Calculations on an O atom (bonded to 3 In; 3.26 Å from the defect) at two interstitial H from a split H2 (charge 0; as one H on metal and a hydroxyl; the metals nearest to either H are In at 1.8 Å, Zn at 2.3 Å, Zn at 2.4 Å, In at 2.8 Å and In at 2.8 Å) in amorphous In-Zn oxide (In:Zn = 5:1) with LAK on r²SCAN geometries (remark: such values missed their lab check; a learned potential made the glass) yield a quadrupole coupling C_Q of ¹⁷O of 3.32 MHz.
With harmonic transition-state theory on RPBE//rev-vdW-DF2, we obtain for Cl loss from SiHCl3* to give SiHCl2* and Cl* on the Si-terminated (10-12) facet of TaSi2 already carrying 7.9 Br adatoms per nm² (1.53 nm² cell) (remark: the layer has a lower arrangement that the search missed; the surface itself rearranges; the layer rearranges into a higher form than its reference, and a lower one may exist; may include a further rebuilding of the surface; only an estimate, as no saddle converged) a log10 of the reaction probability per collision from the gas (300 °C, if the layer doesn't block it) of -37.7.
With PBEsol ΔSCF on r²SCAN+rVV10 geometries, we obtain for a Si atom (in a molecule with no bond to the surface; bonded to 3 O and C) of intact adsorbed Si(nPr)(OMe)3 on SiO2(101) (α-cristobalite, single SiOH: 4.9 nm⁻²) (coverage 0.61 per nm²) (remark: its lab check passed, but had no case like this) a core-level Si 2p3/2 binding energy (from the vacuum level of the adsorbate-free surface, calibrated to one measured line) of 107.95 eV and a core-level Si 2p3/2 binding-energy shift (relative to the substrate's own line) of -0.45 eV.
Calculations on cleavage through a sheet of Mg on Ir sites in the (111) plane of Ir (Fm-3m) (3.91 Mg per nm² or 1 per 4 primitive cells of the plane, neutral cell, cut between atomic planes 2.22 Å apart, with Mg on the relaxed surface after cleaving) with DFT (r2SCAN) yield a Bader charge of Mg of 1.56 e, a shortest Mg-Ir distance of 2.759 Å and a height of Mg above the outermost host atom of 0.47 Å.
With HSE06 at r²SCAN's lattice, we obtain for a pair made of C substituting for Al and F substituting for O (CAl–FO) in corundum (aluminum oxide) (charge +3, C1 symmetry, local vibrational mode: the 3rd highest of 3, mostly of atoms other than the defect's C and F) (remark: its lab check passed, but had no case like this) a harmonic wavenumber of 1074 cm-1.
With LAK on r²SCAN geometries, we obtain for an In atom (bonded to 4 O; to 5 O without the defect; 3.81 Å from the defect) at an O vacancy (charge +2; the missing O was bonded to 3 In and 1 Zn; nearest metals In at 2.0 Å, Zn at 2.2 Å, In at 2.4 Å, In at 2.5 Å and In at 3.5 Å) in a-InZnO (In:Zn = 1:1) (remark: such values missed their lab check, which had only other elements; a learned potential made the glass) a quadrupole coupling C_Q of ¹¹⁵In of -323 MHz.
With r²SCAN+rVV10, we obtain for a wurtzite-structured AlN(0001) thin film with ruthenium (0001) top and bottom electrodes shorted together (8 cation planes thick, hcp Ru strained to fit the film, abrupt single-domain model, with 2/3 N added for each outermost cation at its top interface, polarized toward the top interface, planes counted from the interface that the polarization points away from) (remark: not checked against measurements) a mean cation Bader charge in cation plane 7 of 2.40 e and a mean cation Bader charge in cation plane 8 of 2.35 e.
Calculations on the reaction Ni(CH3CH(CH3)NC(CH3)NC(CH3)CH3)* → Ni* + CH3CH(CH3)NC(CH3)NC(CH3)CH3* on Al-terminated Ni2Al3(10-11) with optB88-vdW//rev-vdW-DF2 (remark: the same calculation in rev-vdW-DF2 missed its lab check; the barrier may be far too high, as the top wasn't joined to the reactant; no saddle, as the path falls straight to the products) yield an energy of the proposed path's top above the adsorbed reactant of 0.23 eV.
With HSE06 ΔSCF on r²SCAN+rVV10 geometries, we obtain for an N atom (in C6H18N3Zr; bonded to 2 C and Zr) of the adsorbed product of the step Zr(NMe2)4 → Zr(NMe2)3* + NMe2* on bare m-HfO2(-111) surface (coverage 0.76 per nm²) (remark: not checked against measurements; the product may have lower forms) a core-level N 1s binding-energy shift (relative to N bonded to 2 C and Zr in gaseous Zr(NMe2)4) of 0.19 eV.
With rev-vdW-DF2, we obtain for one germanium atom incorporated substitutionally on the titanium sublattice 4.2 Å beneath the C49-TiSi2(021) surface terminated by silicon (axes a < c < b) (remark: the real surface would probably be partly covered by its own adatoms) a height of Ge above the clean surface's top atoms of -3.79 Å, a displacement of Ge from the lattice site of 0.45 Å, a distance from Ge to the nearest Si of 2.47 Å, a Bader charge of Ge of -0.01 e and a largest displacement of a host atom of 0.18 Å.
With DFT (r2SCAN), we obtain for Sb on B's site in cubic BAs (F-43m) (in its lowest form at each charge) (remark: not checked against measurements) an isotropic principal value of the elastic dipole (positive if it expands the crystal) (charge +1, Fermi level at the valence band top) of 22.8 eV.
Calculations on one impact of a neutral 5 eV F atom on bare amorphous InGaZnO4 (incident along the normal, aimed at a point 0.1 Å from the highest In atom, on a line that passes 1.69 Å from O at the top and 0.10 Å from In 1.2 Å below the top, slab at 0 K) with r²SCAN molecular dynamics (remark: not checked against measurements; the total energy wasn't well conserved; one trajectory, not a mean; a learned potential made the glass) yield a kinetic energy of the reflected F of 0.58 eV and a share of its energy that the reflected F keeps of 11.5 %.